DFT results

PBEsol run on Sr2AlSi2 (I4/mmm), wavelength: 555, thickness: 10 finished: CIE 1976 colour parameter b* = -2, CIE 1976 a,b chroma = 2, solar-weighted absorptance of a planar surface = 43 %, daylight transmittance at a film thickness of 10 nm = 36 %, spectral bandwidth of optical hyperbolicity = 0.00 eV, reflectance difference between polarizations at 555 nm = 45 points
PBEsol run on CaB3C3 (P-62m), wavelength: 532, thickness: 10 finished: CIE 1976 colour parameter b* = -8, CIE 1976 a,b chroma = 17, solar-weighted absorptance of a planar surface = 53 %, daylight transmittance at a film thickness of 10 nm = 59 %, spectral bandwidth of optical hyperbolicity = 1.47 eV, reflectance difference between polarizations at 532 nm = 20 points
PBEsol run on BaHg2In6 (P4/mmm), wavelength: 633, thickness: 10 finished: CIE 1976 colour parameter b* = -1, CIE 1976 a,b chroma = 1, solar-weighted absorptance of a planar surface = 18 %, daylight transmittance at a film thickness of 10 nm = 17 %, spectral bandwidth of optical hyperbolicity = 0.00 eV, reflectance difference between polarizations at 633 nm = 9 points
PBEsol run on Zr2B (P-3m1), wavelength: 633, thickness: 10 finished: CIE 1976 colour parameter b* = 2, CIE 1976 a,b chroma = 3, solar-weighted absorptance of a planar surface = 38 %, daylight transmittance at a film thickness of 10 nm = 23 %, spectral bandwidth of optical hyperbolicity = 0.00 eV, reflectance difference between polarizations at 633 nm = 6 points
PBEsol run on CaPdCuGe2 (I-4m2), wavelength: 633, thickness: 10 finished: CIE 1976 colour parameter b* = -3, CIE 1976 a,b chroma = 13, solar-weighted absorptance of a planar surface = 40 %, daylight transmittance at a film thickness of 10 nm = 47 %, spectral bandwidth of optical hyperbolicity = 0.00 eV, reflectance difference between polarizations at 633 nm = 20 points
PBEsol run on NaPtSb (F-43m), wavelength: 633, thickness: 10 finished: CIE 1976 colour parameter b* = 29, CIE 1976 a,b chroma = 31, solar-weighted absorptance of a planar surface = 31 %, daylight transmittance at a film thickness of 10 nm = 64 %, spectral bandwidth of optical hyperbolicity = 0.00 eV, reflectance difference between polarizations at 633 nm = 0 points
r2SCAN run on Ra3BaPt2 (R3m), wavelength: 633, thickness: 10 finished: CIE 1976 colour parameter b* = 11, CIE 1976 a,b chroma = 11, solar-weighted absorptance of a planar surface = 56 %, daylight transmittance at a film thickness of 10 nm = 56 %, spectral bandwidth of optical hyperbolicity = 0.00 eV, reflectance difference between polarizations at 633 nm = 1 points
PBEsol run on HfCu2Si2 (I4/mmm), wavelength: 633, thickness: 10 finished: CIE 1976 colour parameter b* = 3, CIE 1976 a,b chroma = 3, solar-weighted absorptance of a planar surface = 42 %, daylight transmittance at a film thickness of 10 nm = 20 %, spectral bandwidth of optical hyperbolicity = 0.00 eV, reflectance difference between polarizations at 633 nm = 2 points
PBEsol run on Mg2Pd2Sn (R-3m), wavelength: 633, thickness: 10 finished: CIE 1976 colour parameter b* = -3, CIE 1976 a,b chroma = 5, solar-weighted absorptance of a planar surface = 39 %, daylight transmittance at a film thickness of 10 nm = 35 %, spectral bandwidth of optical hyperbolicity = 0.00 eV, reflectance difference between polarizations at 633 nm = 5 points
r2SCAN run on Ca2Tl (P63/mmc), wavelength: 300, thickness: 10 finished: CIE 1976 colour parameter b* = 7, CIE 1976 a,b chroma = 7, solar-weighted absorptance of a planar surface = 45 %, daylight transmittance at a film thickness of 10 nm = 33 %, spectral bandwidth of optical hyperbolicity = 0.00 eV, reflectance difference between polarizations at 300 nm = 1 points
PBEsol run on ScGa2Al3 (P4/mmm), wavelength: 633, thickness: 10 finished: CIE 1976 colour parameter b* = -2, CIE 1976 a,b chroma = 2, solar-weighted absorptance of a planar surface = 24 %, daylight transmittance at a film thickness of 10 nm = 10 %, spectral bandwidth of optical hyperbolicity = 0.00 eV, reflectance difference between polarizations at 633 nm = 3 points
PBEsol run on SrCaInN (Cmcm), wavelength: 1064, thickness: 10 finished: CIE 1976 colour parameter b* = 0.00, CIE 1976 a,b chroma = 4, solar-weighted absorptance of a planar surface = 54 %, daylight transmittance at a film thickness of 10 nm = 32 %, spectral bandwidth of optical hyperbolicity = 0.96 eV, reflectance difference between polarizations at 1064 nm = 58 points
r²SCAN+rVV10 run on Lu3Br8 (P-3m1), wavelength: 633, thickness: 10 finished: CIE 1976 colour parameter b* = -6, CIE 1976 a,b chroma = 6, solar-weighted absorptance of a planar surface = 83 %, light transmittance τv for a 10-nm-thick layer = 97 %, spectral bandwidth of optical hyperbolicity = 0.73 eV
PBEsol run on Pd10Pt12Cu5 (F-43m), wavelength: 633, thickness: 10 finished: CIE 1976 colour parameter b* = 5, CIE 1976 a,b chroma = 5, solar-weighted absorptance of a planar surface = 24 %, daylight transmittance at a film thickness of 10 nm = 21 %, spectral bandwidth of optical hyperbolicity = 0.00 eV, reflectance difference between polarizations at 633 nm = 0 points
PBEsol run on MgPdPt3In3 (R-3m), wavelength: 633, thickness: 10 finished: CIE 1976 colour parameter b* = 2, CIE 1976 a,b chroma = 4, solar-weighted absorptance of a planar surface = 31 %, daylight transmittance at a film thickness of 10 nm = 36 %, spectral bandwidth of optical hyperbolicity = 0.00 eV, reflectance difference between polarizations at 633 nm = 5 points
PBEsol run on Ba2PdTe4 (Immm), wavelength: 633, thickness: 10 finished: CIE 1976 colour parameter b* = -2, CIE 1976 a,b chroma = 3, solar-weighted absorptance of a planar surface = 64 %, light transmittance τv for a 10-nm-thick layer = 51 %, spectral bandwidth of optical hyperbolicity = 1.07 eV
PBEsol run on Zr6ReSb2 (P-62m), wavelength: 633, thickness: 10 finished: CIE 1976 colour parameter b* = 2, CIE 1976 a,b chroma = 2, solar-weighted absorptance of a planar surface = 42 %, daylight transmittance at a film thickness of 10 nm = 22 %, spectral bandwidth of optical hyperbolicity = 0.00 eV, reflectance difference between polarizations at 633 nm = 2 points
r2SCAN run on CaPdP (P-6m2), wavelength: 633, thickness: 10 finished: CIE 1976 colour parameter b* = 2, CIE 1976 a,b chroma = 2, solar-weighted absorptance of a planar surface = 47 %, daylight transmittance at a film thickness of 10 nm = 54 %, spectral bandwidth of optical hyperbolicity = 0.62 eV, reflectance difference between polarizations at 633 nm = 28 points
PBEsol run on MgNi3Si7 (R-3c), wavelength: 350, thickness: 10 finished: CIE 1976 colour parameter b* = 1, CIE 1976 a,b chroma = 1, solar-weighted absorptance of a planar surface = 37 %, daylight transmittance at a film thickness of 10 nm = 12 %, spectral bandwidth of optical hyperbolicity = 0.00 eV, reflectance difference between polarizations at 350 nm = 2 points
PBEsol run on CaCuZn (Pnma), wavelength: 555, thickness: 10 finished: CIE 1976 colour parameter b* = 9, CIE 1976 a,b chroma = 10, solar-weighted absorptance of a planar surface = 29 %, daylight transmittance at a film thickness of 10 nm = 31 %, spectral bandwidth of optical hyperbolicity = 0.00 eV, reflectance difference between polarizations at 555 nm = 11 points
PBEsol run on Sc2B (R-3m), wavelength: 633, thickness: 10 finished: CIE 1976 colour parameter b* = 21, CIE 1976 a,b chroma = 22, solar-weighted absorptance of a planar surface = 40 %, daylight transmittance at a film thickness of 10 nm = 48 %, spectral bandwidth of optical hyperbolicity = 0.00 eV, reflectance difference between polarizations at 633 nm = 1 points
PBEsol run on CaAu3P2 (P63/mmc), wavelength: 633, thickness: 10 finished: CIE 1976 colour parameter b* = -2, CIE 1976 a,b chroma = 5, solar-weighted absorptance of a planar surface = 55 %, daylight transmittance at a film thickness of 10 nm = 35 %, spectral bandwidth of optical hyperbolicity = 0.18 eV, reflectance difference between polarizations at 633 nm = 8 points
r2SCAN run on YGeS (P4/nmm), wavelength: 633, thickness: 10 finished: CIE 1976 colour parameter b* = 21, CIE 1976 a,b chroma = 21, solar-weighted absorptance of a planar surface = 46 %, daylight transmittance at a film thickness of 10 nm = 67 %, spectral bandwidth of optical hyperbolicity = 0.85 eV, reflectance difference between polarizations at 633 nm = 43 points
PBEsol run on TiNiP8 (P-31c), wavelength: 633, thickness: 10 finished: CIE 1976 colour parameter b* = 5, CIE 1976 a,b chroma = 5, solar-weighted absorptance of a planar surface = 41 %, daylight transmittance at a film thickness of 10 nm = 20 %, spectral bandwidth of optical hyperbolicity = 0.00 eV, reflectance difference between polarizations at 633 nm = 4 points